First-principles data

Task: estimate the result of a collision-limit estimate on CCSD(T)//PBE0-D3(BJ) for the gas-phase reaction Cu(nacnac)(NH3) → Cu(nacnac) + NH3 (nacnac: N,N'-dimethyl-2,4-pentanediiminato) (remark: not checked against measurements).
Answer: log10(k∞,max/s⁻¹) at 200 °C 9.4, log10(k∞,max/s⁻¹) at 300 °C 10.7 and log10(k∞,max/s⁻¹) at 400 °C 11.6